MgAlGe (space group No. 129), wavelength: 250, thickness: 10 by DFT-PBEsol → yellowness (b*) -9, CIELAB chroma C*_ab 11, α_sol (flat surface) 30 %, visible light transmittance of a film 10 nm thick 12 %, energy width of the hyperbolic regime 0.00 eV, polarised reflectance contrast ΔR at 250 nm 3 points